WTiNb2O8 in Pm, -1% uniaxial strain along [001] | WC | N(E) within ~0.4 eV of E_F: 0.474 states/eV per atom
WVO₄ in #10 | PBE | N(E) within ~0.4 eV of E_F: 0.469 states/eV per atom | Voigt–Reuss–Hill shear modulus: 113.4 GPa | Young's modulus (Voigt–Reuss–Hill average): 290.0 GPa | maximum spin magnetic moment on a single atom: 1.309 μB | Poisson's ratio ν_H in the Hill approximation: 0.279 | longitudinal sound velocity v_l (polycrystalline): 6.946 km/s
NiNb2S5 in Cmcm, -2.25% biaxial strain in the (010) plane | LDA | N(E) within ~0.4 eV of E_F: 0.300 states/eV per atom
Pb4Te3S in Cmmm | r2SCAN+rVV10 | N(E) within ~0.4 eV of E_F: 0.244 states/eV per atom
MoSn₃S₈ in #166 | r2SCAN | N(E) within ~0.4 eV of E_F: 0.445 states/eV per atom
RhAg4 in P-1, on the lattice of CoAg4 | PBEsol | N(E) within ~0.4 eV of E_F: 0.552 states/eV per atom
CsCr₂O₆ in #227, on the lattice of CsMo2O6 | LDA | N(E) within ~0.4 eV of E_F: 0.500 states/eV per atom | spin polarization around the Fermi energy: 52.32 % | maximum spin magnetic moment on a single atom: 0.467 μB
ReTe₂ in #205 | PBE | N(E) within ~0.4 eV of E_F: 0.928 states/eV per atom | spin polarization around the Fermi energy: -33.40 % | maximum spin magnetic moment on a single atom: 0.509 μB
Si₇Ge₃Sn₄ in #160 | r2SCAN | N(E) within ~0.4 eV of E_F: 0.097 states/eV per atom
WMoAl10 in P312, +6.75% shear strain between [11-20] and [1-100] | AM05+SOC | N(E) within ~0.4 eV of E_F: 0.215 states/eV per atom
IrNiSi2 in Pm | PBEsol | N(E) within ~0.4 eV of E_F: 0.285 states/eV per atom
Ti₂HfCN₂ in #156, +2% uniaxial strain along [0001] | rSCAN | N(E) within ~0.4 eV of E_F: 0.338 states/eV per atom